r²SCAN, against HSE06's band edges predicts that In on Sn's site in SnS2 (Fd-3m) has a defect's donor level, below the conduction-band bottom of 1.40 eV, a defect's acceptor level, above the valence-band top of 0.67 eV, a defect's deepest level, from the nearer band edge of 0.67 eV, a peak of the defect's emission of 0.98 eV and a defect's classical barrier to capture of 0.52 eV.

DFT-r2SCAN gives Hf3C2O (P-3m1) a formation energy of -1.67 eV/atom.

G₀W₀@r²SCAN predicts that Ga2SiS (I-42d) has a calculated band gap by G0W0 of 2.30 eV.

DFT-r2SCAN predicts that a (001)-oriented surface of Ca₃Pd₄As₄ (Pmmm) has a surface energy of 1.01 J/m2.

DFT-r2SCAN gives the (110) surface of Gd3InO (Pm-3m) a work function of 3.04 eV.

DFT-r2SCAN predicts that a (001)-oriented surface of Zr₂RhAu₅ (P4mm) has a surface energy of 1.10 J/m2.

DD-r²SCANH with spin-orbit coupling gives SrSiO3 (P-1) a calculated band gap of 8.29 eV.

DFT-r2SCAN predicts that Sr₂PdO₃ (Immm) has a density of 6.05 g/cm³, an energy above competing phases of -39 meV/atom and a cohesive energy of 4.97 eV/atom. Experimentally, it has a density of 6.06 g/cm³ (X-ray density, X-ray powder diffraction).

DFT-r2SCAN predicts that neutral V_{N} in Zr₃MoN₆ (Cmc2₁) has a change of the net moment by a vacancy of 1 μB.

the study of doping limits (r²SCAN+rVV10, against HSE06's band edges) predicts that BiSbSe₃ (R3m) has a p-type doping limit above the valence-band top of -0.30 eV and a n-type doping limit below the conduction-band bottom of -0.04 eV.

r²SCAN+U predicts that ZnMnFe₄O₈ (F4̄3m) has a calculated band gap of 1.33 eV.

r²SCAN+rVV10 gives Li₂Ag₅Cd₅ (C2/m) a net magnetic moment of 0.00 μB/atom.

DFT-r2SCAN gives Ti₂NbBi (P4₂/mmc) a largest atomic moment of 0.62 μB, a magnetisation of 0.27 T, a size of the spin polarisation at Fermi level of 37 % and a lead of parallel spins over the best other order of 14 meV per magnetic atom.

r²SCAN+rVV10 gives tristrontium aluminate (I4/mmm) a density of 4.88 g/cm³, an energy above competing phases of 26 meV/atom and a cohesive energy of 6.00 eV/atom.

a learned potential, on slabs that it relaxed and DFT didn't predicts that In₆Se₇ (P2₁/m) has a mean surface energy of the equilibrium shape, from slabs that a learned potential relaxed and DFT didn't of 0.41 J/m², a share of the equilibrium shape on its main form of face, from slabs that a learned potential relaxed and DFT didn't of 24 %, a flatness of the equilibrium shape, from slabs that a learned potential relaxed and DFT didn't of 1.22, an elongation of the equilibrium shape, from slabs that a learned potential relaxed and DFT didn't of 1.095 and a sphericity of the equilibrium shape, from slabs that a learned potential relaxed and DFT didn't of 0.91.

DFT-HSE06 predicts that Ca₃Ta₂O₈ (I4₁/a) has a calculated band gap of 5.86 eV.

r²SCAN, against HSE06's band edges predicts that Pt_{Al} in Al₂CS (I4̄2d) has a defect's donor level, below the conduction-band bottom of 0.27 eV, a defect's deepest level, from the nearer band edge of 0.27 eV, a peak of the defect's emission of 1.79 eV and a defect's classical barrier to capture of 1.73 eV.

DFT-r2SCAN predicts that the (10-10) surface of Nb2AlC MAX phase (P63/mmc) has a surface energy of 2.16 J/m2.

DFT-HSE06 predicts that C₂H₄O₂SeS (Pc) has a calculated least direct gap of 4.43 eV and a calculated band gap with spin-orbit coupling of 4.19 eV.

DFT-r2SCAN predicts that MgPd₆Sn (P4/mmm) has a volume of 15.6 Å³/atom.

BEEF-vdW, on RPBE's structures gives a (0001)-oriented surface of sudovikovite (platinum diselenide) an adsorption energy of O by BEEF-vdW of 2.30 eV, an adsorption energy of OOH by BEEF-vdW of 4.84 eV and an adsorption energy of O less that of OOH by BEEF-vdW of -2.55 eV.

DFT-r2SCAN gives V₅Ge₃C (P6₃/mcm) a largest atomic moment of 0.87 μB, a magnetisation of 0.00 T, a size of the spin polarisation at Fermi level of 0.00 % and a lead of parallel spins over the best other order of -9 meV per magnetic atom.

r²SCAN+U gives CaTiMo(PO₄)₃ (R3c) a shear modulus of 52 GPa and a Young's modulus of 138 GPa.

r²SCAN+rVV10 gives Mg₃HgSe₄ (P4̄3m) an elongation of the equilibrium shape of 1, a flatness of the equilibrium shape of 1, a share of the equilibrium shape on its main form of face of 86 %, a mean surface energy of the equilibrium shape of 0.56 J/m², a formation energy of a 5 nm particle of -1.017 eV per atom and a sphericity of the equilibrium shape of 0.93.